A Zn atom (neighbours O at 1.93, 1.99 and 2.09 Å; H at 1.68 Å; nearest metal Ga at 3.09 Å; 1.68 Å from the defect) at interstitial H (charge -1; as H on metal; nearest metals Zn at 1.7 Å, Ga at 1.7 Å, Zn at 2.7 Å, Ga at 3.2 Å and Ga at 3.2 Å) in am-InGaZnO4 was studied in HSE06 ΔSCF on r2SCAN geometries (remark: not checked against measurements; a learned potential made the glass; usually not the lowest form at this charge; without the cell's charged background, about 0.2 eV higher per unit of positive charge), where its ΔBE(Zn 2p) relative to the Zn mean in the defect-free film equals 0.00 eV.